PET-OMat-S (machine-learned potential) predicts that Cd2UP2O10 (C2/m) (remark: without LO-TO splitting) has a maximum zone-center phonon frequency (no LO-TO splitting) of 1021 cm⁻¹.
hybrid DFT (HSE06) gives ordered GeTe0.5S1.5 (C2) (uniaxially strained by +0.5% along [010]) a calculated bandgap of 2.64 eV.
SOGGA11 gives NiHf2Si2 (C2/m) a ΔH_f of -0.80 eV per atom.
PET-OMat-S (machine-learned potential) predicts that CaBe2Ge2-type Ir2YSi2 (uniaxially strained by +1.2% along [001]) has an E_strain of 1.319 meV per atom and a longitudinal stress in uniaxial tension (+) or compression (−) of 2.040 GPa.
DFT (PBEsol) gives Ba2SrBr6 (P-62m) a calculated smallest valence-to-conduction band gap at the same k-point of 3.504 eV.
DFT-LDA gives Nb2MoAl (P4/mmm) an electronic density of states near the Fermi level (within about 0.4 eV) of 0.771 states/eV per atom.
B3LYP gives C6H2B2Cl2O4 (P-1) (under 2 GPa) a calculated bandgap of 4.73 eV.
DFT (r2SCAN) gives InAlGa2Cu4Pd4Sc4 (I-42m) an electronic density of states near the Fermi level (within about 0.4 eV) of 0.472 states/eV per atom.
HSE06+BSE gives copper(I) dicyanamide (Cmcm) a median energy of optical excitations of 5.247 eV.
hybrid DFT (HSE06) predicts that SrH2F4 (Fddd) has a calculated smallest valence-to-conduction band gap at the same k-point of 9.662 eV, a Hill shear modulus of 16.05 GPa, a VRH-averaged elastic modulus E of 43.27 GPa, a polycrystalline Poisson's ratio ν (Hill average) of 0.348, a longitudinal sound speed in the polycrystalline material of 4.698 km/s and a shear sound speed (polycrystalline) of 2.269 km/s.
HSE06@PBE predicts that potassium tetrachloroaurate(III) (P2_1/c) has a calculated bandgap of 2.73 eV.
N12 predicts that Zn4Cd2Sc8AlMg (P2/m) (remark: doubtful: it includes the strain energy of another functional's geometry) has a ΔH_f of -0.27 eV per atom.
DFT (r2SCAN) gives Cu3AgPd2 (I4/mmm) (ordered I4/mmm structure with 56% unlike-atom pairs) an average volume per atom of 13.6 Å³ per atom.
MACE-MPA-0 (machine-learned potential) gives Ru4W (I4/m) a lowest ω_opt(Γ) (< 0 if imaginary) of 110.4 cm⁻¹.
r²SCAN+rVV10 gives Ta2NaLiO6 (Amm2) a calculated smallest valence-to-conduction band gap at the same k-point of 3.379 eV.
BLYP predicts that Pb3Cd2Se5 (R-3m) (+2% uniaxial strain along [11-20]) has a calculated smallest valence-to-conduction band gap at the same k-point of 0.673 eV.
DFT-LDA predicts that Al2Ag3PdZr2 (P3m1) has an electronic density of states near the Fermi level (within about 0.2 eV) of 0.513 states/eV per atom.
hybrid DFT (HSE06) predicts that Ir2FeW (P4/mmm) has a calculated bandgap of 0.00 eV.
DFT (r2SCAN) predicts that NiIrFeV (Pmmm) ((001) in-plane biaxial strain of +0.5%) (remark: doubtful) has an average volume per atom of 12.5 Å³ per atom.
HISS gives NbZr (Pmm2) (at the lattice parameters of TaNb) an electronic density of states near the Fermi level (within about 0.2 eV) of 1.163 states/eV per atom.
MS2 predicts that IrHf (P4/mmm) has an electronic density of states near the Fermi level (within about 0.2 eV) of 0.719 states/eV per atom and an average band velocity magnitude at E_F of 5.329 10⁵ m/s.
mBEEF predicts that Co2RhZnC (P4/mmm) (remark: doubtful: it includes the strain energy of another functional's geometry) has a ΔH_f of 0.01 eV per atom.
PET-OMAD-S (machine-learned potential) gives AlCu3Ag4 (I4/mmm) (at the lattice parameters of Pt4Cu3Al) a Hill shear modulus of 40.03 GPa, a VRH-averaged elastic modulus E of 112.0 GPa, a c11 of 238.2 GPa, a c12 of 134.4 GPa, a c13 of 179.6 GPa and a c33 of 188.7 GPa.
PET-OMat-S (machine-learned potential) gives Ag2Ca (P6/mmm) (remark: without LO-TO splitting) a maximum zone-center phonon frequency (no LO-TO splitting) of 146 cm⁻¹.